Relaxed structures from a DFT study of a Si vacancy near the interface of SiO2 on Si(111)

They can include metastable forms and reference structures, such as a clean host or a free molecule. Learned potentials proposed many of the starting structures, and made any amorphous part.

A periodic cell (H6O85Si181, charge -3, net moment 1 μB), relaxed in r2SCAN:
272
Lattice="11.5491 0 0 0 13.3358 0 -0.2515 0.7446 30.4363" pbc="T T T"
Si 9.57 3.585 0.601
Si 7.662 0.177 0.691
Si 1.849 10.308 0.684
Si 9.599 10.26 0.695
Si 5.596 10.351 0.707
Si 0.051 0.202 0.822
Si 3.801 0.346 0.789
Si 1.976 3.43 0.769
Si 0.038 6.904 0.758
Si 3.753 6.928 0.752
Si 5.683 3.585 0.853
Si 7.62 6.848 0.863
Si 7.582 9.173 1.35
Si 7.664 2.448 1.422
Si 11.501 2.454 1.486
Si 1.899 5.704 1.502
Si 9.619 5.788 1.492
Si 11.507 9.147 1.506
Si 3.72 9.158 1.499
Si 5.706 12.539 1.541
Si 9.613 12.47 1.518
Si 5.657 5.816 1.593
Si 2.012 12.432 1.694
Si 3.835 2.463 1.775
Si 7.673 2.489 3.81
Si 7.552 9.192 3.759
Si 3.555 9.443 3.832
Si 0.06 2.338 3.865
Si 1.857 5.774 3.865
Si 9.6 5.772 3.852
Si 5.634 5.929 3.922
Si 11.426 9.171 3.867
Si 9.631 12.442 3.876
Si 5.434 12.484 3.886
Si 3.816 2.485 4.073
Si 2.761 11.954 4.237
Si 5.774 1.349 4.645
Si 9.598 1.351 4.61
Si -0.032 4.604 4.642
Si 7.61 4.745 4.592
Si 1.811 8.035 4.578
Si 9.489 8.042 4.577
Si 5.542 8.233 4.582
Si 0.178 11.396 4.605
Si 7.54 11.423 4.558
Si 2.019 1.095 4.688
Si 3.773 4.733 4.718
Si 3.589 11.485 6.74
Si 1.816 8.072 6.942
Si 5.641 8.129 6.942
Si 7.554 11.378 6.924
Si 11.427 11.366 6.947
Si 1.839 1.379 7.018
Si 5.696 1.369 6.998
Si 9.543 1.377 6.974
Si 3.757 4.74 7.048
Si 7.607 4.74 6.954
Si 11.466 4.716 6.99
Si 9.502 8.064 6.95
Si 9.524 3.611 7.741
Si 7.561 6.977 7.734
Si 11.444 6.958 7.732
Si 1.808 10.296 7.747
Si 9.489 10.291 7.739
Si 5.541 10.374 7.653
Si 11.452 0.248 7.773
Si 3.752 0.255 7.795
Si 7.615 0.253 7.755
Si 1.826 3.605 7.787
Si 5.699 3.605 7.751
Si 3.74 6.978 7.755
Si 5.642 10.312 10.044
Si 7.612 0.251 10.11
Si 11.435 0.254 10.134
Si 1.836 3.609 10.134
Si 5.713 3.61 10.099
Si 9.532 3.618 10.093
Si 3.755 6.954 10.105
Si 7.587 6.962 10.109
Si 11.462 6.951 10.098
Si 1.801 10.253 10.095
Si 9.515 10.277 10.109
Si 3.765 0.279 10.154
Si 3.785 2.526 10.889
Si 7.63 2.475 10.876
Si 11.443 2.492 10.88
Si 1.84 5.835 10.901
Si 5.668 5.822 10.896
Si 9.533 5.85 10.863
Si 3.743 9.178 10.865
Si 7.574 9.197 10.875
Si 11.428 9.155 10.929
Si 1.823 12.468 10.88
Si 5.687 12.494 10.927
Si 9.509 12.485 10.95
Si -0.09 2.492 13.225
Si 7.654 2.466 13.226
Si 3.808 2.55 13.236
Si 9.565 5.841 13.216
Si 3.751 9.161 13.208
Si 1.814 12.446 13.226
Si 1.864 5.826 13.265
Si 5.674 5.803 13.261
Si 11.426 9.134 13.31
Si 7.609 9.179 13.25
Si 5.693 12.488 13.293
Si 9.489 12.488 13.328
Si 1.88 1.372 13.832
Si 7.653 4.699 13.924
Si 5.682 8.047 13.94
Si 5.713 1.405 14.009
Si -0.066 4.709 14.007
Si 1.853 8.044 14.038
Si 3.756 11.358 14.017
Si 9.568 1.388 14.104
Si 9.486 8.02 14.11
Si 11.418 11.37 14.059
Si 3.76 4.734 14.174
Si 7.577 11.354 14.177
Si 1.931 1.343 16.116
Si 7.697 4.657 16.243
Si 5.691 8.036 16.26
Si 5.721 1.41 16.353
Si -0.019 4.706 16.359
Si 1.884 8.038 16.398
Si 3.739 11.337 16.366
Si 11.374 11.358 16.419
Si 9.61 1.403 16.5
Si 9.465 7.946 16.512
Si 3.774 4.731 16.622
Si 7.545 11.325 16.604
Si 3.806 13.58 17.02
Si 1.819 3.447 17.142
Si 5.804 3.636 17.146
Si -0.044 6.927 17.149
Si 1.768 10.271 17.093
Si 0.074 13.615 17.056
Si 9.623 3.67 17.229
Si 7.447 6.785 17.159
Si 7.614 13.637 17.162
Si 3.853 7.043 17.303
Si 5.557 10.147 17.274
Si 9.492 10.162 17.299
H 3.762 13.615 18.502
O 1.538 2.989 18.735
O 6.921 6.462 18.728
O 1.663 10.306 18.737
O 0.548 13.777 18.65
O 7.433 0.519 18.8
O 6.144 3.861 18.767
O 9.751 3.889 18.882
O 4.141 7.422 18.923
O 5.254 9.837 18.903
O 9.564 9.953 18.961
Si 1.205 1.623 19.538
Si 0.164 6.82 19.474
Si 6.574 5.155 19.648
H 1.201 5.836 19.87
Si 4.547 8.708 19.856
O 10.254 6.273 20.04
O 0.606 8.275 20.116
Si 1.624 9.549 20.149
O 7.965 11.659 20.114
Si 9.537 4.813 20.203
Si 8.035 13.268 20.156
O 2.541 1.081 20.278
Si 8.91 10.374 20.372
O 9.557 13.757 20.35
O 7.943 4.882 20.469
O 3.151 9.175 20.538
O 0.138 1.902 20.721
O 5.331 5.347 20.691
O 5.545 8.468 21.145
O 8.009 9.219 21.055
O 1.124 10.628 21.241
Si 10.653 0.884 21.433
O 10.054 10.731 21.441
O 7.221 13.806 21.413
O 10.167 4.165 21.531
O 4.777 1.381 21.554
Si 3.177 1.456 21.703
Si 6.733 9.133 22.049
Si -0.109 11.286 22.027
O -0.126 12.901 21.956
O 2.744 2.961 22.134
Si 5.221 5.488 22.298
Si 6.044 0.868 22.401
O 10.015 1.773 22.639
O 1.43 6.847 22.591
O 6.338 10.603 22.606
O 6.676 6.062 22.689
O 3.976 6.429 22.777
Si 10.451 3.332 22.869
O 2.651 13.775 22.862
H 0.663 7.294 22.955
O 5.14 4.091 23.113
O 0.446 3.377 23.255
O 5.588 12.956 23.289
O 6.61 1.986 23.404
Si 2.013 3.377 23.526
O 7.129 8.377 23.451
Si 2.581 6.346 23.619
O 0.006 10.838 23.564
Si 6.064 11.548 23.885
Si 7.055 6.865 24.025
O 9.725 4.006 24.13
O 2.445 4.809 24.064
Si 6.019 3.257 24.183
Si 2.3 0.705 24.434
O 2.4 2.298 24.665
O 8.452 6.305 24.656
O 0.782 13.613 24.735
O 7.265 4.032 24.827
O 4.838 11.023 24.789
O 2.316 10.884 24.928
O 7.356 11.746 24.853
H 9.897 13.109 24.937
O 2.401 7.141 25.026
Si 0.737 10.576 24.969
Si 8.685 4.739 25.098
O 5.821 6.59 25.06
O 0.611 9.01 25.289
O 5.061 2.838 25.409
O 3.352 13.234 25.357
Si 3.572 11.643 25.584
Si 11.144 13.059 25.698
Si 1.493 7.931 26.111
O 0.041 11.532 26.066
Si 7.55 11.961 26.458
O 9.168 4.622 26.634
Si 5.762 6.265 26.657
O 7.504 13.526 26.846
O 8.956 11.291 26.9
Si 5.126 3.252 26.978
O 0.362 7.13 26.968
O 10.991 13.921 27.039
O 5.853 4.704 27.053
O 7.065 7.047 27.154
O 2.5 8.594 27.188
O 6.37 11.212 27.232
O 3.778 11.411 27.169
O 4.383 6.794 27.27
O 3.668 3.351 27.626
O 5.937 2.115 27.773
O 8.495 2.397 27.764
O 10.645 9.371 27.791
O 1.625 1.792 27.864
O 10.954 3.084 27.901
Si 9.452 3.673 27.934
Si 7.327 1.33 27.989
Si 3.775 8.067 28.049
Si 5.035 10.818 28.021
Si 0.048 1.609 28.13
O 9.486 7.046 28.091
Si 10.925 7.786 28.096
O 4.908 9.21 28.062
Si 9.33 10.276 28.111
Si 7.99 7.625 28.316
O 8.09 9.236 28.26
Si 2.717 2.634 28.717
O 9.227 4.403 29.358
O 0.028 7.614 29.546
O 3.366 7.641 29.529
O 9.482 11.117 29.468
O 5.103 11.378 29.513
O 7.395 14.049 29.466
O -0.233 0.991 29.585
O 3.529 1.562 29.616
O 1.985 3.797 29.591
H 1.534 11.019 29.625
O 7.287 7.207 29.683
H 5.276 4.361 29.803

A periodic cell (H6O85Si181, charge -3, net moment 1 μB), relaxed in r2SCAN:
272
Lattice="11.5491 0 0 0 13.3358 0 -0.2515 0.7446 30.4363" pbc="T T T"
Si 9.516 3.68 0.566
Si 7.608 0.224 0.664
Si 0.043 6.985 0.741
Si 9.591 10.328 0.679
Si 5.589 10.41 0.714
Si 1.928 3.495 0.783
Si 5.674 3.684 0.806
Si 3.727 7.018 0.76
Si 7.611 6.933 0.858
Si 0.035 0.268 1.011
Si 3.623 0.397 1.074
Si 1.84 10.628 1.238
Si 7.627 2.506 1.386
Si 7.582 9.245 1.353
Si 11.416 2.567 1.452
Si 1.885 5.771 1.5
Si 9.607 5.876 1.473
Si 3.722 9.244 1.543
Si 11.505 9.225 1.499
Si 9.541 12.534 1.5
Si 5.643 12.603 1.52
Si 5.649 5.898 1.581
Si 3.841 2.596 1.766
Si 1.819 12.632 2.665
Si 7.624 2.481 3.779
Si 11.454 2.549 3.811
Si 9.567 5.845 3.832
Si 7.602 9.207 3.762
Si 11.438 9.21 3.85
Si 9.561 12.463 3.847
Si 1.857 5.829 3.862
Si 5.68 5.863 3.913
Si 3.785 9.226 3.887
Si 5.656 12.495 3.868
Si 3.762 2.548 4.041
Si 1.815 1.259 4.36
Si 0.084 11.496 4.406
Si 3.578 11.518 4.435
Si 5.706 1.381 4.642
Si 9.546 1.378 4.578
Si 7.63 4.713 4.577
Si 11.466 4.739 4.639
Si 1.834 8.079 4.584
Si 5.7 8.096 4.628
Si 9.516 8.077 4.586
Si 7.606 11.415 4.597
Si 3.769 4.77 4.725
Si 1.822 1.303 6.8
Si 3.737 11.405 6.832
Si 11.491 11.4 6.804
Si 9.544 1.38 6.94
Si 7.631 4.724 6.941
Si 1.842 8.06 6.94
Si 7.618 11.371 6.95
Si 5.708 1.374 6.985
Si 3.765 4.734 7.043
Si 11.477 4.72 6.98
Si 5.703 8.073 6.979
Si 9.533 8.06 6.954
Si 11.464 0.242 7.704
Si 3.747 0.259 7.706
Si 7.629 0.255 7.745
Si 1.837 3.535 7.686
Si 5.714 3.606 7.741
Si 9.543 3.603 7.732
Si 11.471 6.951 7.739
Si 1.829 10.294 7.687
Si 5.656 10.308 7.715
Si 9.579 10.297 7.7
Si 7.616 6.944 7.758
Si 3.764 6.964 7.763
Si 7.625 0.246 10.097
Si 3.761 0.264 10.087
Si 1.846 3.568 10.057
Si 5.727 3.599 10.086
Si 9.55 3.605 10.083
Si -0.064 6.941 10.098
Si 3.774 6.94 10.106
Si 7.621 6.937 10.122
Si 1.827 10.254 10.052
Si 5.689 10.279 10.081
Si 9.563 10.274 10.078
Si 11.455 13.579 10.079
Si -0.088 2.472 10.85
Si 3.794 2.505 10.849
Si 7.644 2.467 10.867
Si 1.858 5.795 10.864
Si 5.689 5.809 10.892
Si 9.563 5.831 10.872
Si -0.087 9.148 10.913
Si 3.758 9.166 10.853
Si 7.631 9.176 10.873
Si 1.833 12.46 10.851
Si 5.692 12.487 10.892
Si 9.532 12.478 10.919
Si -0.077 2.473 13.199
Si 3.815 2.531 13.202
Si 7.665 2.454 13.217
Si 1.877 5.797 13.236
Si 9.584 5.826 13.222
Si 3.761 9.148 13.196
Si 7.64 9.162 13.244
Si 1.825 12.433 13.202
Si 5.689 5.789 13.253
Si -0.101 9.123 13.297
Si 5.695 12.48 13.264
Si 9.505 12.476 13.302
Si 1.891 1.355 13.811
Si 7.667 4.686 13.919
Si 5.7 8.035 13.922
Si 5.719 1.393 13.989
Si -0.048 4.684 13.996
Si 1.869 8.019 14.017
Si 3.765 11.346 14.002
Si 11.43 11.357 14.045
Si 9.58 1.372 14.088
Si 9.511 8.007 14.115
Si 7.586 11.345 14.143
Si 3.773 4.713 14.151
Si 1.937 1.326 16.096
Si 7.703 4.643 16.238
Si 5.698 8.018 16.245
Si 5.724 1.396 16.334
Si -0.008 4.684 16.349
Si 1.89 8.019 16.379
Si 3.74 11.324 16.353
Si 11.374 11.342 16.407
Si 9.616 1.384 16.487
Si 9.473 7.935 16.524
Si 3.781 4.712 16.601
Si 7.541 11.311 16.57
Si 0.082 13.598 17.041
Si 3.809 13.568 17.009
Si 1.831 3.425 17.131
Si 5.809 3.619 17.135
Si -0.032 6.905 17.14
Si 1.769 10.255 17.077
Si 7.614 13.616 17.14
Si 9.629 3.652 17.215
Si 7.448 6.767 17.16
Si 3.857 7.024 17.284
Si 5.557 10.128 17.258
Si 9.481 10.16 17.296
H 3.758 13.614 18.49
O 0.564 13.753 18.633
O 1.564 2.96 18.723
O 6.907 6.439 18.725
O 1.665 10.293 18.721
O 7.417 0.477 18.777
O 6.137 3.841 18.759
O 9.752 3.872 18.868
O 4.14 7.399 18.906
O 5.258 9.813 18.887
O 9.512 9.999 18.963
Si 1.207 1.602 19.529
Si 0.165 6.805 19.465
Si 6.567 5.129 19.649
Si 4.547 8.685 19.84
H 1.196 5.826 19.886
O 10.248 6.261 20.017
O 0.597 8.268 20.093
Si 1.623 9.536 20.135
Si 9.538 4.798 20.187
O 7.906 11.665 20.202
Si 8.003 13.275 20.16
O 2.519 1.053 20.307
O 9.543 13.723 20.319
Si 8.878 10.385 20.394
O 7.944 4.861 20.459
O 3.15 9.158 20.519
O 0.111 1.895 20.683
O 5.333 5.301 20.708
O 5.542 8.433 21.129
O 8.004 9.205 21.072
O 1.117 10.612 21.228
O 7.201 0.579 21.381
Si 10.637 0.868 21.396
O 10.047 10.727 21.442
O 10.179 4.155 21.512
O 4.735 1.407 21.598
Si 3.133 1.459 21.734
O -0.123 12.899 21.928
Si -0.111 11.285 22.014
O 2.686 2.971 22.129
Si 6.718 9.093 22.054
Si 5.212 5.446 22.315
Si 6.024 0.887 22.406
O 9.975 1.748 22.593
O 1.462 6.971 22.587
O 6.305 10.55 22.623
O 6.671 6.001 22.716
Si 10.409 3.301 22.848
O 3.98 6.412 22.778
O 2.594 13.801 22.909
H 0.718 7.446 22.962
O 5.104 4.065 23.159
O 5.592 12.922 23.224
O 0.391 3.328 23.285
O 6.564 1.961 23.472
Si 1.962 3.392 23.522
O 7.106 8.326 23.452
Si 2.576 6.381 23.608
O 0.01 10.863 23.557
Si 6.052 11.534 23.873
O 2.352 4.848 24.019
Si 7.035 6.821 24.046
O 9.636 3.959 24.083
Si 5.973 3.237 24.248
Si 2.281 0.75 24.489
O 2.391 2.348 24.679
O 8.433 6.269 24.676
O 4.828 11.053 24.801
O 7.348 11.747 24.833
O 7.22 4.005 24.908
O 2.306 10.947 24.931
O 0.775 13.672 24.868
O 2.425 7.149 25.034
Si 0.736 10.6 24.964
H 9.897 13.182 25.035
Si 8.662 4.7 25.109
O 5.804 6.551 25.089
O 0.64 9.027 25.262
O 3.368 13.282 25.377
O 4.996 2.833 25.465
Si 3.57 11.686 25.596
Si 11.135 13.07 25.804
Si 1.508 7.951 26.103
O 0.022 11.522 26.076
Si 7.55 11.976 26.434
O 9.237 4.584 26.614
Si 5.742 6.227 26.69
O 7.519 13.542 26.814
O 8.954 11.304 26.875
Si 5.07 3.208 27.045
O 0.369 7.157 26.956
O 5.782 4.67 27.112
O 7.074 6.967 27.176
O 2.51 8.619 27.18
O 6.367 11.255 27.23
O 3.772 11.439 27.179
O 10.966 13.826 27.212
O 4.381 6.803 27.303
O 8.404 2.444 27.746
O 5.878 2.043 27.798
O 3.654 3.261 27.775
O 10.642 9.388 27.778
O 1.576 1.799 27.884
Si 7.301 1.317 27.977
Si 9.415 3.666 27.956
Si 3.783 8.1 28.048
O 4.925 9.234 28.029
Si 5.037 10.844 28.017
O 10.875 2.994 28.071
O 9.495 7.059 28.093
Si 10.93 7.806 28.085
Si 9.315 10.282 28.084
O 8.076 9.234 28.178
Si 0.034 1.545 28.275
Si 7.992 7.626 28.302
Si 2.631 2.586 28.831
O 9.134 4.473 29.326
O 9.446 11.114 29.447
O 7.395 14.029 29.449
O 0.044 7.647 29.532
O 3.366 7.724 29.538
O 5.1 11.385 29.514
O 1.92 3.828 29.614
O 7.282 7.275 29.684
O -0.069 0.948 29.764
O 3.224 1.472 29.847
H 5.269 4.45 29.759
H 1.617 11.941 30.286

A periodic cell (H6O85Si181, charge -3, net moment 1 μB), relaxed in r2SCAN:
272
Lattice="11.5491 0 0 0 13.3358 0 -0.2515 0.7446 30.4363" pbc="T T T"
Si 9.534 3.69 0.566
Si 7.601 0.25 0.676
Si 11.455 0.34 0.705
Si 1.946 3.481 0.749
Si 9.577 10.323 0.703
Si 5.586 10.399 0.734
Si 3.742 0.466 0.796
Si 5.654 3.676 0.823
Si 0.045 6.999 0.777
Si 3.731 7.034 0.786
Si 7.611 6.923 0.874
Si 1.833 10.542 0.959
Si 7.632 2.53 1.394
Si 11.428 2.553 1.435
Si 7.576 9.227 1.38
Si 1.891 5.76 1.494
Si 9.614 5.874 1.492
Si 9.544 12.535 1.503
Si 5.642 12.594 1.528
Si 5.644 5.893 1.597
Si 11.499 9.247 1.551
Si 3.71 9.269 1.588
Si 3.826 2.559 1.779
Si 1.828 12.808 1.764
Si 0.063 2.223 3.794
Si 7.634 2.517 3.791
Si 9.646 5.778 3.849
Si 7.597 9.132 3.784
Si 1.87 5.761 3.862
Si 5.611 5.825 3.929
Si 3.7 9.342 3.934
Si 11.494 9.305 3.904
Si 5.663 12.517 3.893
Si 9.529 12.473 3.868
Si 3.599 2.244 4.049
Si 1.805 0.248 4.243
Si 5.713 1.408 4.633
Si 9.544 1.381 4.576
Si -0.01 4.524 4.599
Si 7.633 4.75 4.583
Si 1.83 8.049 4.608
Si 5.628 8.104 4.636
Si 9.58 8.06 4.596
Si 7.592 11.347 4.598
Si 0.051 11.626 4.623
Si 3.734 4.564 4.677
Si 3.593 11.675 4.674
Si 1.832 1.154 6.759
Si 9.558 1.333 6.949
Si -0.047 4.63 6.95
Si 7.631 4.682 6.948
Si 5.705 1.332 6.988
Si 3.748 4.646 7.007
Si 1.843 8.017 6.962
Si 5.694 8.025 6.988
Si 9.541 8.005 6.965
Si 7.618 11.33 6.964
Si 3.778 11.371 7.003
Si 11.439 11.36 6.959
Si 1.841 3.413 7.66
Si 5.71 3.562 7.742
Si 9.55 3.558 7.728
Si 3.759 6.887 7.748
Si 11.479 6.874 7.728
Si 1.824 10.246 7.738
Si 3.75 0.243 7.794
Si 7.632 0.221 7.75
Si 11.471 0.22 7.784
Si 7.614 6.897 7.759
Si 5.691 10.241 7.776
Si 9.545 10.225 7.762
Si 1.851 3.514 10.041
Si 5.729 3.565 10.09
Si 9.555 3.568 10.083
Si -0.06 6.89 10.094
Si 3.773 6.89 10.098
Si 7.62 6.903 10.13
Si 1.827 10.215 10.094
Si 5.703 10.238 10.131
Si 9.55 10.23 10.129
Si 7.629 13.544 10.107
Si 11.444 13.551 10.137
Si 3.777 13.575 10.153
Si -0.084 2.448 10.873
Si 7.648 2.433 10.87
Si 3.797 2.484 10.877
Si 1.861 5.744 10.859
Si 5.69 5.773 10.898
Si 9.563 5.792 10.871
Si -0.087 9.099 10.928
Si 3.762 9.116 10.864
Si 7.631 9.13 10.921
Si 1.834 12.431 10.877
Si 5.706 12.454 10.929
Si 9.525 12.442 10.954
Si 7.667 2.429 13.222
Si -0.073 2.457 13.218
Si 3.818 2.516 13.225
Si 1.88 5.768 13.236
Si 9.583 5.8 13.223
Si 3.763 9.117 13.206
Si 1.827 12.411 13.223
Si 5.689 5.766 13.261
Si -0.099 9.095 13.31
Si 7.641 9.136 13.283
Si 5.708 12.454 13.294
Si 9.501 12.452 13.331
Si 1.894 1.337 13.83
Si 7.667 4.662 13.923
Si 5.698 8.01 13.942
Si 5.722 1.374 14.004
Si -0.049 4.669 14.007
Si 1.87 7.988 14.024
Si 3.769 11.32 14.005
Si 9.583 1.355 14.099
Si 9.515 7.977 14.125
Si 11.431 11.334 14.056
Si 3.774 4.697 14.169
Si 7.592 11.323 14.185
Si 1.94 1.319 16.114
Si 7.7 4.634 16.241
Si 5.726 1.39 16.349
Si 5.7 8.015 16.261
Si -0.012 4.682 16.358
Si 1.895 8.005 16.385
Si 3.746 11.312 16.352
Si 11.38 11.335 16.417
Si 9.619 1.382 16.495
Si 9.483 7.92 16.525
Si 3.78 4.712 16.618
Si 7.552 11.305 16.609
Si 3.813 13.553 17.016
Si 1.826 3.426 17.135
Si 5.807 3.617 17.149
Si 1.775 10.243 17.073
Si 0.082 13.594 17.055
Si 9.624 3.65 17.224
Si 7.457 6.765 17.154
Si -0.027 6.898 17.156
Si 7.62 13.621 17.155
Si 3.861 7.025 17.304
Si 5.561 10.129 17.27
Si 9.498 10.141 17.306
H 3.771 13.577 18.498
O 1.538 2.978 18.727
O 6.924 6.449 18.722
O 1.669 10.275 18.716
O 0.55 13.763 18.652
O 7.434 0.519 18.791
O 6.134 3.852 18.772
O 9.734 3.88 18.878
O 4.14 7.416 18.924
O 5.244 9.832 18.898
O 9.56 9.943 18.97
Si 1.205 1.615 19.534
Si 0.157 6.807 19.482
Si 6.564 5.15 19.647
H 1.181 5.824 19.911
Si 4.536 8.708 19.855
O 10.234 6.271 20.026
O 0.592 8.268 20.114
Si 1.614 9.539 20.138
O 7.968 11.667 20.111
Si 9.521 4.809 20.195
Si 8.033 13.276 20.151
O 2.546 1.083 20.273
O 9.553 13.769 20.348
Si 8.905 10.377 20.377
O 7.928 4.874 20.477
O 3.137 9.165 20.537
O 0.141 1.902 20.718
O 5.318 5.363 20.683
O 7.991 9.237 21.067
O 5.528 8.491 21.151
O 1.112 10.635 21.211
Si 10.651 0.89 21.43
O 10.047 10.731 21.449
O 7.212 13.815 21.404
O 4.777 1.42 21.547
O 10.161 4.164 21.518
Si 3.176 1.476 21.694
O -0.131 12.903 21.948
Si -0.11 11.289 22.017
O 2.716 2.974 22.125
Si 6.709 9.168 22.055
Si 5.191 5.516 22.287
Si 6.044 0.9 22.391
O 10.014 1.779 22.638
O 1.396 6.886 22.622
O 6.321 10.644 22.608
O 6.633 6.103 22.694
O 3.943 6.454 22.766
Si 10.43 3.344 22.866
O 2.67 13.789 22.855
H 0.641 7.34 23
O 5.109 4.115 23.096
O 0.421 3.407 23.265
O 5.584 13.002 23.297
O 6.62 2.031 23.375
Si 1.99 3.397 23.518
O 7.089 8.419 23.464
Si 2.559 6.369 23.628
O 0.027 10.837 23.551
Si 6.056 11.59 23.89
Si 7.014 6.906 24.03
O 9.679 4.023 24.109
O 2.428 4.827 24.057
Si 5.996 3.284 24.161
Si 2.293 0.723 24.418
O 8.425 6.346 24.628
O 2.376 2.315 24.656
O 0.771 13.619 24.678
O 7.221 4.083 24.814
O 4.837 11.068 24.805
H 9.884 13.09 24.847
O 2.318 10.906 24.946
O 7.348 11.788 24.859
O 2.401 7.151 25.046
Si 0.739 10.597 24.969
Si 8.648 4.781 25.068
O 5.794 6.641 25.084
O 0.617 9.033 25.299
O 5.035 2.837 25.375
O 3.332 13.267 25.365
Si 3.566 11.679 25.598
Si 11.118 13.083 25.63
O 0.027 11.57 26.045
Si 1.503 7.961 26.126
Si 7.553 12.034 26.458
O 9.12 4.687 26.606
Si 5.743 6.275 26.676
O 7.533 13.604 26.825
O 10.932 0.668 26.926
Si 5.069 3.251 26.945
O 8.956 11.357 26.903
O 5.789 4.704 27.029
O 0.374 7.175 27.001
O 7.078 6.994 27.181
O 2.519 8.634 27.186
O 3.774 11.457 27.185
O 4.387 6.817 27.335
O 6.37 11.33 27.269
O 3.604 3.337 27.578
O 5.879 2.12 27.746
O 8.429 2.488 27.795
O 10.902 3.16 27.834
O 10.636 9.422 27.771
O 1.546 1.811 27.881
Si 9.404 3.755 27.912
Si 7.291 1.383 27.981
O 4.951 9.254 27.985
Si 5.04 10.865 28.023
Si -0.046 1.668 28.056
O 9.498 7.095 28.118
Si 10.929 7.847 28.11
Si 3.798 8.132 28.055
Si 9.309 10.31 28.092
O 8.068 9.264 28.177
Si 7.989 7.655 28.31
Si 2.662 2.655 28.701
O 9.194 4.508 29.324
O 7.332 0.752 29.455
O 11.106 1.037 29.478
O 9.447 11.112 29.474
O 5.071 11.36 29.537
O 3.477 1.581 29.599
O 1.966 3.841 29.571
O 0.033 7.726 29.565
O 3.391 7.81 29.562
O 7.285 7.293 29.693
H 5.247 4.44 29.772
H 1.589 11.422 29.902
